First-principles data

Calculations on Zr5TaFe4 in P4/mmm with r2SCAN yield a ⟨V_Bader⟩(Zr) of 14.8 Å3, a ⟨V_Bader⟩(Ta) of 24.3 Å3 and a ⟨V_Bader⟩(Fe) of 18.1 Å3. With r2SCAN, we obtain for Fe3RhIr in Cmcm a m(Rh) of 1.11 μB and a m(Ir) of 0.98 μB. Calculations on Sc3Pd2Al3 in P-62m with r2SCAN yield a formation energy of -0.7 eV per atom. With r2SCAN, we obtain for LaRh2O6 in P-31m a DOS effective mass m_d* of the conduction band of 8.8 m_0, an effective density of states at the conduction band edge at 300 K of 6.5e+20 cm⁻³, an energy offset of the next same-spin conduction band of 0.11 eV, a hole eff. mass of 1.9 m_0, a hole density-of-states effective mass of 6.1 m_0 and an effective density of states in the valence band at 300 K of 3.8e+20 cm⁻³. Calculations on UOs2 in Fd-3m with r2SCAN yield a formation energy of -0.1 eV per atom. With r2SCAN, we obtain for Sc5ZrIr6 in Immm a DOS(E_F) of 0.53 per eV per atom. Calculations on K2DyHoO4 in P2/m with r2SCAN yield an electron m* at 5° relative to [10−1] of 0.66 m_0 and an effective electron mass m*_e (⊥ to that direction) of 0.70 m_0. With r2SCAN, we obtain for Ra3ZnNb2O9 in P-3m1 a distance to the convex hull of 0.0 meV/atom, a cohesive energy of 5.87 eV per atom, a ρ of 8.30 g/cc and a formation energy with SOC of -2.919 eV per atom. With r2SCAN, we obtain for Ta12P7 in P-6 a total DOS at the Fermi energy calculated with SOC of 0.30 per eV per atom and a SOC-corrected cohesive energy of 6.81 eV per atom. Calculations on CoIr in P4/mmm with r2SCAN yield a NN Co–Ir separation of 2.59 Å. Calculations on TiCuAu in I4mm with r2SCAN yield a Drude plasma frequency of 2.58 eV, a √⟨v_F²⟩ of 3.29 ×10⁵ m/s, a ρλ of 25.0 ×10⁻¹⁶ Ω m², a smallest intraband plasma frequency of 1.68 eV, a largest principal plasma frequency of 2.93 eV and a resistivity–mean free path product along the best axis of 19.1 ×10⁻¹⁶ Ω m². Calculations on MnRhPtIn in I-4m2 with r2SCAN yield an average Mn Bader charge of 0.92 e, an average Rh Bader charge of -0.61 e, an average Pt Bader charge of -1.06 e and an average In Bader charge of 0.75 e. With r²SCAN+rVV10, we obtain for Rb2PtPo2 in Immm an electric field gradient (EFG) V_zz at rubidium nuclei of 3.18 ×10²¹ V/m², an EFG asymmetry parameter η at the Rb site of 0.86, a magnitude of e²qQ/h at the Rb site of 10.3 MHz, a highest nuclear quadrupole resonance frequency of rubidium of 5.73 MHz, an electric field gradient (EFG) V_zz at polonium nuclei of -75.6 ×10²¹ V/m² and an EFG asymmetry parameter η at the Po site of 0.15. With r2SCAN, we obtain for Ti2CBi in R-3m a ⟨V_Bader⟩(Ti) of 10.3 Å3, a ⟨V_Bader⟩(C) of 14.9 Å3 and a ⟨V_Bader⟩(Bi) of 29.0 Å3. Calculations on YbAuSi in Imm2 with r2SCAN yield an average Yb Bader charge of 1.44 e, an average Au Bader charge of -1.26 e and an average Si Bader charge of -0.18 e. With r²SCAN+rVV10, we obtain for La6AsS5 in C2/m an abs. cross section per particle volume (small sphere in water, 400–700 nm) of 25 μm²/μm³ and an abs. cross section per particle volume (small sphere in water, 700–1350 nm) of 26 μm²/μm³.